{"compound": "TiTa", "space_group": "Cmmm", "method": "EAM (force field)", "ΔE (vs. P-3m1 phase) [meV/atom]": -21.48}
{"compound": "SbTe", "space_group": "Fm-3m", "system": "R-3m symmetry prior to optimization", "method": "LDA", "ΔE (vs. P-3m1 phase) [meV/atom]": 107.4}
{"compound": "BiTe (bismuth monotelluride)", "space_group": "P63/mmc", "method": "GFN1-xTB (tight binding)", "ΔE (vs. P-3m1 phase) [meV/atom]": 483.2}
{"compound": "CdMnTe2", "space_group": "P4/mmm", "method": "PET-OMat-S (machine-learned potential)", "remark": "not the ground state", "ΔE (vs. P-3m1 phase) [meV/atom]": 30.66}
{"compound": "wurtzite Si0.5Ge0.5", "space_group": "P63mc", "method": "PW91", "remark": "doubtful: it includes the strain energy of another functional's geometry", "ΔE (vs. P-3m1 phase) [meV/atom]": 9.97}
{"compound": "LiSbS2", "space_group": "P4/mmm", "method": "rSCAN", "remark": "doubtful: it includes the strain energy of another functional's geometry", "ΔE (vs. P-3m1 phase) [meV/atom]": -22.00}
{"compound": "ordered CdSe0.5Te0.5", "space_group": "P-4m2", "method": "r2SCAN+rVV10", "remark": "doubtful: it includes the strain energy of another functional's geometry", "ΔE (vs. P-3m1 phase) [meV/atom]": -95.73}
{"compound": "zinc-blende Si0.5Sn0.5", "method": "PBE", "ΔE (vs. P-3m1 phase) [meV/atom]": -91.97}
{"compound": "Na2NiO2", "space_group": "P21/m", "method": "LDA (VWN)+U", "remark": "doubtful: it includes the strain energy of another functional's geometry", "ΔE (vs. P-3m1 phase) [meV/atom]": -179.1}
{"compound": "Li2MnF6", "space_group": "P42/mnm", "method": "CHGNet 0.3.0 (machine-learned potential)", "ΔE (vs. P-3m1 phase) [meV/atom]": -21.34}